crystal & symmetry & method & result \\
\hline
C$_{10}$H$_{13}$N$_{3}$O$_{3}$ & P$\bar{1}$, no. 2 & r²SCAN+rVV10 & ⟨V$_{Bader}$⟩(C) 9.1 Å³; ⟨V$_{Bader}$⟩(H) 5.6 Å³; ⟨V$_{Bader}$⟩(O) 16.0 Å³; ⟨V$_{Bader}$⟩(N) 11.2 Å³ \\
olivine-type NaErGeO$_{4}$ & - & r2SCAN meta-GGA & ⟨V$_{Bader}$⟩(Na) 8.3 Å³; ⟨V$_{Bader}$⟩(Er) 13.2 Å³; ⟨V$_{Bader}$⟩(Ge) 8.0 Å³; ⟨V$_{Bader}$⟩(O) 16.3 Å³ \\
Ta14WMo & P4/mmm & r2SCAN meta-GGA & ⟨V$_{Bader}$⟩(Ta) 17.5 Å³; ⟨V$_{Bader}$⟩(W) 20.3 Å³; ⟨V$_{Bader}$⟩(Mo) 18.5 Å³ \\
KMnHfS$_{3}$ & Cmcm, no. 63 & r2SCAN meta-GGA & ⟨V$_{Bader}$⟩(K) 20.9 Å³; ⟨V$_{Bader}$⟩(Mn) 12.3 Å³; ⟨V$_{Bader}$⟩(Hf) 13.0 Å³; ⟨V$_{Bader}$⟩(S) 28.9 Å³ \\
Sc$_{2}$Ga$_{2}$Al & P4/mbm, no. 127 & r2SCAN meta-GGA & ⟨V$_{Bader}$⟩(Sc) 12.2 Å³; ⟨V$_{Bader}$⟩(Ga) 25.8 Å³; ⟨V$_{Bader}$⟩(Al) 17.1 Å³ \\
BaPd$_{6}$Sn$_{4}$ & P$\bar{6}$m2, no. 187 & r2SCAN meta-GGA & ⟨V$_{Bader}$⟩(Ba) 24.8 Å³; ⟨V$_{Bader}$⟩(Pd) 19.8 Å³; ⟨V$_{Bader}$⟩(Sn) 19.5 Å³ \\
Ti$_{6}$MnFe & I4/mmm, no. 139 & r2SCAN meta-GGA & ⟨V$_{Bader}$⟩(Ti) 14.1 Å³; ⟨V$_{Bader}$⟩(Mn) 17.9 Å³; ⟨V$_{Bader}$⟩(Fe) 18.7 Å³ \\
MgPd$_{4}$Sn$_{3}$ & I4/mmm, no. 139 & r2SCAN meta-GGA & ⟨V$_{Bader}$⟩(Mg) 5.6 Å³; ⟨V$_{Bader}$⟩(Pd) 19.8 Å³; ⟨V$_{Bader}$⟩(Sn) 18.7 Å³ \\
BeGaAlSe$_{4}$ & I$\bar{4}$, no. 82 & r2SCAN meta-GGA & ⟨V$_{Bader}$⟩(Be) 2.5 Å³; ⟨V$_{Bader}$⟩(Ga) 14.3 Å³; ⟨V$_{Bader}$⟩(Al) 6.3 Å³; ⟨V$_{Bader}$⟩(Se) 33.5 Å³ \\
CsTlVS$_{3}$ & P$\bar{1}$, no. 2 & r²SCAN+rVV10 & ⟨V$_{Bader}$⟩(Cs) 37.0 Å³; ⟨V$_{Bader}$⟩(Tl) 32.1 Å³; ⟨V$_{Bader}$⟩(V) 10.3 Å³; ⟨V$_{Bader}$⟩(S) 32.7 Å³ \\
Nb$_{2}$PtSi$_{2}$ & C2/m, no. 12 & r2SCAN meta-GGA & ⟨V$_{Bader}$⟩(Nb) 14.6 Å³; ⟨V$_{Bader}$⟩(Pt) 21.1 Å³; ⟨V$_{Bader}$⟩(Si) 13.6 Å³ \\
Li$_{2}$MnGeCl$_{6}$ & R3, no. 146 & r²SCAN+U & ⟨V$_{Bader}$⟩(Li) 3.7 Å³; ⟨V$_{Bader}$⟩(Mn) 11.5 Å³; ⟨V$_{Bader}$⟩(Ge) 16.5 Å³; ⟨V$_{Bader}$⟩(Cl) 29.7 Å³ \\
C$_{9}$H$_{7}$ClN$_{2}$S$_{2}$ & P2$_{1}$, no. 4 & r²SCAN+rVV10 & ⟨V$_{Bader}$⟩(C) 9.8 Å³; ⟨V$_{Bader}$⟩(H) 6.6 Å³; ⟨V$_{Bader}$⟩(N) 16.4 Å³; ⟨V$_{Bader}$⟩(S) 23.8 Å³; ⟨V$_{Bader}$⟩(Cl) 30.0 Å³ \\
Ca$_{2}$RhIrSn$_{4}$ & Amm2, no. 38 & r2SCAN meta-GGA & ⟨V$_{Bader}$⟩(Ca) 14.0 Å³; ⟨V$_{Bader}$⟩(Rh) 23.2 Å³; ⟨V$_{Bader}$⟩(Ir) 26.4 Å³; ⟨V$_{Bader}$⟩(Sn) 25.1 Å³ \\
Ca$_{4}$Ag & I$\bar{4}$2d, no. 122 & r2SCAN meta-GGA & ⟨V$_{Bader}$⟩(Ca) 27.1 Å³; ⟨V$_{Bader}$⟩(Ag) 65.3 Å³ \\
FeSiP3O11 & R-3c & r²SCAN+U & ⟨V$_{Bader}$⟩(Fe) 7.5 Å³; ⟨V$_{Bader}$⟩(Si) 2.7 Å³; ⟨V$_{Bader}$⟩(P) 2.8 Å³; ⟨V$_{Bader}$⟩(O) 15.9 Å³ \\
ScB$_{9}$N & R$\bar{3}$m, no. 166 & r2SCAN meta-GGA & ⟨V$_{Bader}$⟩(Sc) 10.3 Å³; ⟨V$_{Bader}$⟩(B) 7.2 Å³; ⟨V$_{Bader}$⟩(N) 12.2 Å³ \\
ZrCo$_{3}$Si$_{2}$ & C2/m, no. 12 & r2SCAN meta-GGA & ⟨V$_{Bader}$⟩(Zr) 13.2 Å³; ⟨V$_{Bader}$⟩(Co) 12.7 Å³; ⟨V$_{Bader}$⟩(Si) 12.8 Å³ \\
Hf$_{2}$TaInC$_{2}$ & P6$_{3}$/mmc, no. 194 & r2SCAN meta-GGA & ⟨V$_{Bader}$⟩(Hf) 13.8 Å³; ⟨V$_{Bader}$⟩(Ta) 11.6 Å³; ⟨V$_{Bader}$⟩(In) 26.9 Å³; ⟨V$_{Bader}$⟩(C) 12.8 Å³ \\
C$_{13}$H$_{17}$Cl$_{2}$NO & P2$_{1}$, no. 4 & r²SCAN+rVV10 & ⟨V$_{Bader}$⟩(C) 9.2 Å³; ⟨V$_{Bader}$⟩(H) 5.9 Å³; ⟨V$_{Bader}$⟩(O) 19.4 Å³; ⟨V$_{Bader}$⟩(N) 9.9 Å³; ⟨V$_{Bader}$⟩(Cl) 31.9 Å³ \\
Mg2GaNbN4 & Pmn21 & r2SCAN meta-GGA & ⟨V$_{Bader}$⟩(Mg) 5.3 Å³; ⟨V$_{Bader}$⟩(Ga) 9.6 Å³; ⟨V$_{Bader}$⟩(Nb) 11.6 Å³; ⟨V$_{Bader}$⟩(N) 17.4 Å³ \\
KMo2O2(PO4)(P2O7) & C2/c & r²SCAN+U & ⟨V$_{Bader}$⟩(K) 21.9 Å³; ⟨V$_{Bader}$⟩(Mo) 9.9 Å³; ⟨V$_{Bader}$⟩(P) 2.8 Å³; ⟨V$_{Bader}$⟩(O) 16.2 Å³ \\
AuAg3Te2 & I4132 & r2SCAN meta-GGA & ⟨V$_{Bader}$⟩(Ag) 19.7 Å³; ⟨V$_{Bader}$⟩(Au) 23.2 Å³; ⟨V$_{Bader}$⟩(Te) 30.6 Å³ \\
Rb$_{3}$Ag$_{2}$CdCl$_{9}$ & P$\bar{3}$m1, no. 164 & r²SCAN+rVV10 & ⟨V$_{Bader}$⟩(Rb) 28.5 Å³; ⟨V$_{Bader}$⟩(Ag) 15.5 Å³; ⟨V$_{Bader}$⟩(Cd) 14.9 Å³; ⟨V$_{Bader}$⟩(Cl) 29.5 Å³ \\